Computed values

With HSE06 hybrid DFT, we obtain for YLuCu2C2 in Fmmm a mixing energy relative to YCuC and LuCuC in the P42/mmc structure of 1.696 meV/atom.